At the HSE06 level, a neutral O vacancy (site 2 of 2) in rhombohedral magnesium lead manganese oxide (Mg2PbMnO6) (R3) (40-atom cell, chemical potentials of the pure elements) (remark: doubtful: it includes the strain energy of another functional's geometry) shows a formation enthalpy of 1.84 eV.
At the HSE06+D3(BJ) level, a neutral Se vacancy (next to 2 Hf and 1 Te) in HfTeSe4 (C2/m) (36-atom cell, from the pure elements) (remark: doubtful: it includes the strain energy of another functional's geometry) shows a formation enthalpy of 2.05 eV.